Simulation summary

r2SCAN meta-GGA run on AlGe2SbZr2 (space group Cmcm) finished: total magnetic moment per atom = 0.00 μB per atom
r²SCAN+rVV10 run on ZrNiGe (zirconium nickel germanide) (space group P-62m), (20-21)-oriented surface, non-spin-polarized finished: E_surf = 2.06 J/m^2
r2SCAN meta-GGA run on CsInO2 (cesium indium oxide) (space group R-3m) finished: K_0 = 95 GPa
r2SCAN meta-GGA run on NdPtSb (neodymium platinum antimonide) (space group F-43m) (remark: 4f moments left out) finished: total magnetic moment per atom = 0.00 μB per atom
r²SCAN+U+rVV10 run on inverse spinel copper(II) gallate (space group Imma) finished: average volume per atom = 10.1 Å³ per atom
r²SCAN+U+rVV10 run on Fe2N4O13 (space group C2) finished: theoretical direct gap E_g^dir = 2.95 eV
r²SCAN+U+rVV10 run on CaNi4O8 (calcium nickel oxide) (space group R-3m) finished: average volume per atom = 11.8 Å³ per atom
r²SCAN+rVV10 run on ClLa2MgO5Y (space group P2_1/c) finished: elongation of the equilibrium crystal shape = 1.01, particle flatness (Wulff model) = 3.08, proportion of the equilibrium particle surface occupied by the dominant facet type = 60 %, average surface energy of the equilibrium crystal shape = 0.66 J/m^2, ΔE_f (5 nm particle) = -3.407 eV/atom, sphericity of the Wulff shape = 0.73
r²SCAN+rVV10 run on Ba3GeNiO4Sc (space group P4/nmm), (0 0 1)-oriented surface, non-spin-polarized finished: E_surf = 0.61 J/m^2
r2SCAN meta-GGA run on cadmium silicon diphosphide (space group Pna2_1) finished: volumetric mass density = 3.95 g cm⁻³, energy above the convex hull of competing phases = -111 meV/atom, E_coh = 3.42 eV/atom; vs measured: CdSiP2 (chalcopyrite, I-42d): density 4 g/cm³
r2SCAN meta-GGA run on Hf2Ti6WN9 (hafnium titanium tungsten nitride) (space group R3m), (01-12)-oriented surface finished: E_surf = 1.44 J/m^2
r2SCAN meta-GGA run on Ba3Mo2O9 (barium molybdenum oxide) (space group R-3c), (01-12)-oriented surface finished: E_vac − E_VBM = 6.15 eV
r2SCAN meta-GGA run on K2Mo3S4 (space group R-3) finished: theoretical energy gap = 0.36 eV
r²SCAN+rVV10 run on Ag30Cu4Te3I32 (space group P2) finished: enthalpy of formation = -0.17 eV/atom
r2SCAN meta-GGA run on SrPd4Al intermetallic (space group P4/mmm) finished: K_0 = 106 GPa
r2SCAN meta-GGA run on Li3TaPd3S4 (space group P-43m) finished: enthalpy of formation = -0.93 eV/atom